Simulation summary

We ran HSE06 on BrHSTl2 (P2_1/m, monoclinic) and found that its volume is 29.2 Å3/atom. When BaCaZn2Ga2 (P-3m1) is calculated with BEEF-vdW, the electronic density of states near the Fermi level (within about 0.4 eV) is 0.531 states/eV per atom. We ran PBEsol on MgO6Si2Zn (C2/c, monoclinic) and found that its ΔEf is -2.59 eV/atom. When Ni5V (C2/m, monoclinic) is calculated with SevenNet-l3i5 (machine-learned potential), the lowest ω_opt(Γ) (< 0 if imaginary) is 156.3 1/cm. When the C4Nb4Ti(001) surface (I4/m, tetragonal) (8.9 Å film) is calculated with HSE06 (remark: doubtful: it includes the strain energy of another functional's geometry), the surface formation energy is 1.90 J/m2. We ran HSE06 on BaVAsO6 (P312) and found that its computed E_gap is 2.97 eV. We ran r²SCAN on a neutral Fe-on-Pt antisite in Fe3PtPd2 (Pmmm) (36-atom cell, from the pure elements) and found that its ΔEf is 1.03 eV. We ran GAM on the (010) surface of Nb3As2P (Imm2) (5.1 Å film) (remark: doubtful: it includes the strain energy of another functional's geometry) and found that its surface formation energy is 2.42 J/m2.